Computed values

When triclinic TiWSn2 intermetallic (P-1) is calculated with DFT (r2SCAN), the volume is 20.4 Å³/atom.